Calculated properties

cubic Al$_{3}$Zr (Pm$\bar{3}$m, No. 221), Al_Zr–V_Zr defect complex
functional: PBEsol
remark: not checked against measurements
binding energy of the complex (Zr vacancy and Al on Zr's site, positive if bound): -0.07 eV

H-covered GaN(000-1), neutral O atom on N's site, H on three top atoms in four, 1.05 nm² cell
functional: rev-vdW-DF2//r²SCAN+rVV10
remark: r2SCAN+rVV10 missed its lab check; the polar slab has an unscreened field
segregation energy from the fifth atomic layer to the top atomic layer (a covered site) (negative if favourable): 0.83 eV
segregation energy E$_{seg}$ in the third atomic layer relative to the fifth (negative if favourable): -0.05 eV

cubic RuAl (Pm$\bar{3}$m, No. 221), randomly distributed H interstitials, defect-to-lattice-site ratio 11.8:100
functional: PBEsol
typical nearest-neighbour H–H separation: 3.15 angstrom
typical shortest H–Al distance for each H atom: 1.85 angstrom
typical shortest H–Ru distance for each H atom: 1.68 angstrom
typical nearest-neighbour Al–Al separation: 2.92 angstrom
typical shortest Al–Ru distance for each Al atom: 2.56 angstrom
typical nearest-neighbour Ru–Ru separation: 2.95 angstrom

the aqueous cleavage of the Si-O bond of Si(NH2)3-OSiH3 (a cluster model of silicon oxynitride) by OH⁻, 3 further explicit waters, etchant at 1 mol/L, associative path
functional: ωB97M-V/C-PCM//B3LYP-D4
remark: this method missed its lab check
overall free-energy barrier ΔG‡ (25 °C, largest climb from the reactants or any earlier minimum): 71.9 kJ mol⁻¹
per-bond log10 TST rate (rate in s⁻¹) for 1 M etchant at T = 25 °C: 0.2

an isolated pair of neutral O and Cd atoms, lowest electronic state found, classical scattering by the repulsive part of the potential, by centre-of-mass energy
functional: scalar-relativistic ωB97M-V
remark: not checked against measurements
transport cross-section σ$_{tr}$ at E = 100 eV: 2.86 Å²
transport cross-section σ$_{tr}$ at E = 300 eV: 1.69 Å²
transport cross-section σ$_{tr}$ at E = 1000 eV: 0.856 Å²
transport cross-section σ$_{tr}$ at E = 3000 eV: 0.391 Å²

a-SiCN:H with 39 at.% H (modeled as Si$_{36}$N$_{22}$C$_{28}$H$_{54}$), reaction Si-C + H2 → Si-H + H-C of one molecule with one Si-C bond, a single 1.92 Å bond, picked for its low TS energy, between the attacked Si (bound to 2 N, 2 C) and the leaving C (bound to 1 H, 3 Si, angles to the bond 93°, 102°, 146°)
functional: r²SCAN+rVV10
remark: the glass is a bond-switching model
ΔE$_{ZPE}$ (free gas + empty glass → pre-reactive complex): 0.03 eV
ZPE correction to the reaction energy (from the gas-phase molecule and pristine glass): 0.28 eV

cubic Cu (Fm$\bar{3}$m, No. 225), unsupported (111) film with a thickness of 1.24 nm, made, 6-atomic-layer slab, ordered N adsorption on the top side at a coverage of 9 × 10¹⁴ atoms/cm²
functional: RPBE on rescaled r²SCAN geometries
remark: not checked against measurements
energy of adsorption per nitrogen atom from 1/2 N$_{2}$, negative when bound, neglecting zero-point vibrations: 2.22 eV

(110) MgF$_{2}$, reaction Mg* + 2 F* + pyridine(g) → Mg vacancy + MgF2(py)(g) (py = pyridine) at a top Mg atom (originally bonded to 5 F), 1.58 nm^2 surface supercell
functional: rev-vdW-DF2//r²SCAN+rVV10
remark: not checked against measurements
ΔE$_{overall}$ per atom removed: 4.05 eV

monoclinic HfZrO$_{4}$ (Pc, No. 7), La replacing Zr, polar orthorhombic phase, Hf and Zr in alternate (001) planes, charge +2, spin 3/2, about C1 symmetry, nucleus: Hf with 7 O at 2.02 to 2.32 Å, 5.11 Å from the atom with the most spin
functional: HSE06
remark: a lower, rearranged state exists; the ground state is unsure; the defect's images may have set the spin's place; the isotropic part lacks core polarization
hafnium-177 hyperfine interaction tensor eigenvalue closest to zero: -8.08 MHz
¹⁷⁷Hf HFC principal value A$_{ii}$ (second largest in magnitude): -8.55 MHz
¹⁷⁷Hf A-tensor eigenvalue of largest magnitude: -9.38 MHz

second intermediate in the aqueous cleavage of the Si-Si bond of SiH(GeH3)(SiH3)-SiH3 (a cluster model of SiGe) by F⁻, 3 further explicit waters, etchant at 1 mol/L, associative path; at this point: with the bond broken and a new group on the center
functional: B3LYP-D4/C-PCM
r(Si–Si_leaving): 4.532 angstrom
new Si–F bond length: 1.683 angstrom
angle of the new bond relative to the bond to the leaving group: 131 °

cubic Au (Fm$\bar{3}$m, No. 225), (111)[$\bar{1}$$\bar{1}$2] shear loading, all other σ$_{ij}$ = 0
functional: r2SCAN
remark: past the first instability in r2SCAN
bond length d of the most stretched Au–Au pair at a shear strain of 10.5%: 3.032 angstrom
bond length d of the most stretched Au–Au pair at a shear strain of 12.2%: 3.060 angstrom
bond length d of the most stretched Au–Au pair at a shear strain of 14%: 3.089 angstrom
bond length d of the most stretched Au–Au pair at a shear strain of 15.7%: 3.115 angstrom
bond length d of the most stretched Au–Au pair at a shear strain of 17.5%: 3.146 angstrom
bond length d of the most stretched Au–Au pair at a shear strain of 21%: 3.206 angstrom

elementary step cyclo[C(CH$_{2}$)CHCHCHCHCH]* + O* -> cyclo[C(CH)CHCHCHCHCH]* + OH* on the Mo(110) surface
functional: harmonic transition-state theory on optB88-vdW//rev-vdW-DF2
remark: the same calculation in rev-vdW-DF2 missed its lab check on barriers
common logarithm of the rate constant of the forward reaction in s⁻¹ per site, at 200 °C and unit coverages: -2.8
common logarithm of the rate constant of the forward reaction in s⁻¹ per site, at 300 °C and unit coverages: -0.1
common logarithm of the rate constant of the forward reaction in s⁻¹ per site, at 400 °C and unit coverages: 1.8
300 °C reverse rate constant per site at unit coverages, log10(k/s⁻¹): 8.9

gaseous AlCl2(NC4H8), name: dichloro(pyrrolidino)aluminium
functional: binary-encounter-Bethe (BEB) theory on Hartree-Fock orbitals with an ωB97M-V threshold
remark: not checked against measurements
Maxwellian electron-impact ionization rate coefficient at T$_{e}$ = 2 eV: 4.1e-16 m³/s
Maxwellian electron-impact ionization rate coefficient at T$_{e}$ = 3 eV: 3.5e-15 m³/s
Maxwellian electron-impact ionization rate coefficient at T$_{e}$ = 5 eV: 2.4e-14 m³/s
Maxwellian electron-impact ionization rate coefficient at T$_{e}$ = 10 eV: 1.3e-13 m³/s

Al$_{2}$O$_{3}$ on InGaZn$_{4}$O$_{7}$ (both amorphous), O atom (bonded to 3 Al at 1.80 to 1.90 Å; 1.9 Å from the defect's centre; 3.8 Å into the amorphous Al2O3 from the interface) at an O vacancy (charge +2; 5.1 Å into the amorphous Al2O3 from the interface) in a stack
functional: HSE06 ΔSCF
remark: atoms' shifts narrowly missed their lab check; one small model of the interface; includes a wider rearrangement of the stack
ΔE$_{B}$(O 1s) relative to the same atom in the defect-free system: 2.04 eV

bare Ru(0001), tetrakis(dimethylamido)hafnium adsorbed, 1.01 nm² cell, gas at 10 Pa
functional: transition-state theory on r²SCAN+rVV10
remark: crowded by its periodic images
log10 of the equilibrium fractional coverage by the intact molecule at 250 °C, ignoring reactions: 0.0

unsupported (101) nanosheet comprising 8 cationic layers of orthorhombic Pca21-HfO$_{2}$, polar axis along c, 5 H$_{2}$O adsorbed on each surface per 36 Å² cell
functional: LDA on r²SCAN+rVV10 geometries
remark: not checked against measurements; it may have no barrier to the lower form; some molecules are loosely bound and turn easily; sensitive to the arrangement of H; only metastable
vacuum level difference between the polar faces (positive minus negative): -2.82 eV

the transition state of the gas-phase insertion Si(CH3)3(N(CH3)2) + SiF2 → CH3N(CH3)Si(CH3)2SiF2CH3, singlet path
functional: ωB97X-D3(BJ)
length of the breaking Si–C bond: 2.28 angstrom
Mayer bond order of the breaking Si–C bond: 0.46
interatomic distance of the nascent Si-Si bond: 2.41 angstrom
Mayer bond order for the newly forming silicon–silicon bond: 0.80
Si-C distance (forming bond): 2.10 angstrom
Mayer's bond order for the nascent silicon-carbon bond: 0.68

amorphous InGaZnO4 of low density (4.75 g/cm³), Ga atom (bonded to 4 O; 3.48 Å from the defect) at interstitial H (charge -1; as a hydroxyl; nearest metals Ga at 2.3 Å, In at 2.6 Å, Zn at 3.0 Å, Ga at 3.1 Å and In at 3.1 Å)
functional: LAK on r²SCAN geometries
remark: such values missed their lab check; a learned potential made the glass; metals trap two of the electrons, and in HSE06 such forms are almost never as stable as charge +1
C_Q(⁷¹Ga): -4.0 MHz

neutral Mn atom interacting with a neutral Tc atom in vacuum, lowest electronic state found, relative to the separated-atom limit
functional: scalar-relativistic ωB97M-V
remark: not checked against measurements
interaction energy at a separation of 0.25 Å: 10926.9 eV
interaction energy at a separation of 0.3 Å: 7118.6 eV
interaction energy at a separation of 0.35 Å: 4754.8 eV
interaction energy at a separation of 0.4 Å: 3315.1 eV
interaction energy at a separation of 0.45 Å: 2373.5 eV
interaction energy at a separation of 0.5 Å: 1737.7 eV

H + RuCl4 → HCl + RuCl3 (abstraction, gas phase)
functional: ωB97M-V//ωB97X-D3(BJ)
remark: this method missed its lab check on transition metals' reaction enthalpies; a ground state's spin is unsure
Δ$_{r}$H(298 K): -201.4 kJ mol⁻¹
reaction Gibbs energy Δ$_{r}$G at 100 °C and 1 bar: -225.1 kJ mol⁻¹
reaction Gibbs energy Δ$_{r}$G at 200 °C and 1 bar: -231.5 kJ mol⁻¹
reaction Gibbs energy Δ$_{r}$G at 300 °C and 1 bar: -237.6 kJ mol⁻¹
reaction Gibbs energy Δ$_{r}$G at 400 °C and 1 bar: -243.5 kJ mol⁻¹

F⁻-mediated splitting of Si(OH)$_{3}$-GeH$_{3}$ (SiGe model cluster) at its Si–Ge bond under aqueous conditions, 3 additional explicit water molecules, 1 M etchant, associative mechanism
functional: LC-ωPBE-D3(BJ)/SMD//B3LYP-D4
remark: this method missed its lab check
ΔG of the product complex vs. separated reactants (25 °C): -55.5 kJ mol⁻¹

zinc-blende InAs (F-43m), Er on In's site, neutral, 1e20 defects/cm³, 300 K, relaxation-time approximation
functional: PBEsol (partly with r²SCAN force constants) + T-matrix and Boltzmann transport
remark: the same calculation in r2SCAN missed its lab check; the host's gap nearly or wholly closes in this functional
50% accumulation frequency of the lattice thermal conductivity: 0.86 THz
phonon mean free path (MFP) at which cumulative κ reaches 50% of the total: 190 nm

Si–Si bond oxidation by H$_{2}$O$_{2}$ in the presence of HCl in water (Si(SiH$_{3}$)(OH)$_{2}$-SiH$_{3}$ cluster model of Si), 3 extra waters included explicitly, relative to the preassociated etchant at 1 M, multistep oxidation path
functional: LC-ωPBE-D3(BJ)/SMD//B3LYP-D4
remark: this method missed its lab check
ΔG$_{RC}$ relative to isolated reactants (T = 25 °C): 10.2 kJ mol⁻¹
Gibbs free energy of the intermediate (adduct) relative to the separated reactants at 25 °C: 57.0 kJ mol⁻¹
Gibbs free energy of TS2 (Si–O formation, Si–Si and O–O cleavage, H transfer) relative to the separated reactants at 25 °C: 106.7 kJ mol⁻¹
ΔG of the product complex vs. separated reactants (25 °C): -531.9 kJ mol⁻¹

Ge-H oxidation of the Ge model cluster GeH(GeH$_{3}$)$_{2}$-H by HO$_{2}$⁻(aq), concerted oxidation with 2 additional explicit waters, etchant concentration 1 mol L⁻¹
functional: ωB97M-V/C-PCM//B3LYP-D4
remark: this method missed its lab check; the change with temperature is unreliable; B3LYP-D4 and ωB97M-V disagree, so the saddle may be misplaced; probably too high, as this functional overestimates saddles with a long O-O bond; ωB97M-V's barriers for Ge and SiGe are far above those from measured etch rates
per-bond log10 TST rate (rate in s⁻¹) for 1 M etchant at T = 80 °C: -10.2